Computed values

a-In–Ga–Zn–O with cation ratio In:Ga:Zn = 3:1:2, In atom (neighbours O at 2.02, 2.15, 2.23 and 2.45 Å; nearest metal In at 3.21 Å; 1.73 Å from the defect) with the most spin in its sphere at an O vacancy (charge +1; the missing O was bonded to 2 In, 1 Ga and 1 Zn; nearest metals In at 1.7 Å, In at 1.9 Å, Ga at 2.2 Å, Zn at 3.0 Å and Ga at 3.4 Å)
functional: r²SCAN
remark: not checked against measurements; a learned potential made the glass; it may ionize in a larger cell; this method's Ga and In couplings were 30 to 70% too small in two measured radicals; the isotropic part lacks core polarization; this form is never the stable one in HSE06
A_iso(¹¹⁵In): 3058 MHz
smallest-magnitude principal value of the ¹¹⁵In hyperfine tensor: 2987 MHz
principal ¹¹⁵In hyperfine coupling constant of intermediate magnitude: 2996 MHz
¹¹⁵In hyperfine coupling tensor principal component (largest in magnitude): 3191 MHz

the aqueous equilibrium [Cu(H2O)4]⁺ + NO3⁻ ⇌ [Cu(NO3)(H2O)3] + H2O, ligand, in any protonation state: nitrate
functional: DLPNO-CCSD(T)/CBS//B3LYP-D4 plus ωB97M-V/SMD solvation with no outer waters
remark: the same calculation in ωB97M-V/SMD missed its lab check; the method's mean absolute error on like measurements is 9.5 log units
log10 of the complex formation constant at 25 °C: 1.1

ideal flat Ta-terminated Ta2Si(101) surface in the CuAl2-type phase, free of adsorbates, as-cut d_12 = 0.34 Å, second layer (Si), 1x1 surface unit cell
functional: LAK + Boltzmann transport
remark: the same calculation in r2SCAN missed its lab check on pure metals
surface diffuseness 1 − p (0 = fully specular): 0.832
direction-averaged (ρ − ρ_bulk)·d per surface of a thick film: 26.07 μΩ cm nm
surface-scattering contribution to the resistivity–thickness product per surface, thick-film limit, current along [010]: 26.83 μΩ cm nm
surface-scattering contribution to the resistivity–thickness product per surface, thick-film limit, current along [10-1]: 25.33 μΩ cm nm
fraction of drift momentum lost in electron scattering, 1 - p, before relaxation (0 if specular): 0.837
excess resistivity × film thickness per surface, thick-film limit, assuming completely diffuse surface scattering: 31.35 μΩ cm nm

rutile SnO2 (P42/mnm), interstitial Pd
functional: r²SCAN with HSE06 band edges
remark: a lower state may be missing; an unsure finite-size correction
ZPL energy for electron capture by the +3 charge state: 1.44 eV
lattice relaxation energy for electron capture by the +3 charge state: 1.13 eV
⟨ħω⟩ (e⁻ capture, initial q = +3): 47 meV
lower-bound estimate of the Huang–Rhys parameter S for electron trapping in charge state +3: 23.8
classical nonradiative multiphonon (NMP) barrier for electron capture in charge state +3: 0.02 eV

polar o-HfO2 co-doped on the cation sublattice with Y (3.12%) and Ta (3.12%), fully relaxed, single Hf30YTaO64 SQS
functional: LDA
remark: not checked against measurements
tr(ε_∞)/3: 5.17

amorphous Si3N4 with 4.3 NH2 and 4.3 NH per 100 Å² of surface, reaction MoCl5 → MoCl5* (in which the surface's Si-N bond parts), 1.16 nm² surface unit cell
functional: HSE06-D3(BJ)//r²SCAN+rVV10
remark: r2SCAN+rVV10 missed its lab check on barriers; its edge-sharing tetrahedra may be unusually reactive; one patch of a glass that a learned potential made; the slab has a lower form
TS energy relative to separated reactants: -1.20 eV

a-InZnO (In:Zn = 2:1), O atom (bonded to 4 In at 2.10 to 2.25 Å), defect-free quenched configuration #1
functional: HSE06 on r²SCAN geometries
remark: such values missed their lab check; a learned potential made the glass
C_Q(¹⁷O): 2.46 MHz

AlCl3 on clean monoclinic HfO2(-111), 0.76 intact molecules per nm²
functional: r²SCAN+rVV10
deformation energy of the surface: 0.83 eV
deformation energy of the adsorbate: 0.93 eV
ΔE_int of the deformed adsorbate and slab: -5.36 eV
E_ads,nl (nonlocal dispersion part of the adsorption energy): -0.42 eV
change in zero-point energy upon adsorption: 0.04 eV
harmonic wavenumber of the highest-frequency adsorbate mode: 815 cm-1